DFT results

an O vacancy near the interface of SiO2 on Si0.75Ge0.25(001) strained to Si, 0.1 Å into the amorphous SiO2 from interface 1, total charge +1, reaction: Si-H-Si → Si-Si + H on a nearby anion by HISS (remark: one path at one site in one model; more than one step, with one saddle converged; not checked against measurements) => forward activation energy 2.07 eV, activation energy of the reverse reaction 1.26 eV
dangling bond of Si3≡Si• type near the Si(001)/SiO2 interface (model 3), 0.8 Å into the Si from interface 2, total charge 0, reaction: Si• + HCl → Si-Cl + H by r2SCAN+rVV10 (remark: one path at one site in one model; the start was held apart, and is no minimum; the released atom ends up bonded, not free; may include a change elsewhere in the stack; not checked against measurements) => forward activation energy 0.51 eV, energy of the final state relative to the initial state -0.57 eV
ordinary Si–O bond near the interface between the SiO2 film and the polar surfaces of 4H-SiC (model no. 4), 1.4 Å into the amorphous SiO2 from interface 1, the Si face, (0001), of 4H-SiC against SiO2, total charge 0, reaction: Si-O + H2 → Si-H + H-O by r2SCAN+rVV10 (remark: one path at one site in one model; not checked against measurements) => forward activation energy 2.31 eV, activation energy of the reverse reaction 0.90 eV, energy of the final state relative to the initial state 1.41 eV
•Ge≡O3 defect near the GeO2/Ge(001) interface, 3.7 Å into the amorphous GeO2 from interface 2, total charge 0, reaction: Ge-H + NH3 → Ge-NH2 + H2 by r2SCAN (remark: one path at one site in one model; the bonds that change differ from those named; more than one step, with one saddle converged; not checked against measurements) => forward activation energy 1.27 eV